Calculated properties

We ran GW (G0W0 from PBE) on InGa₂BN₄ (space group Cm, monoclinic) (at 20 gigapascals) and found that its theoretical bandgap is 2.38 eV.
We ran PBE0@PBE on Sr₂InNbN₄ (space group C2/m, monoclinic) and found that its theoretical bandgap is 2.12 eV.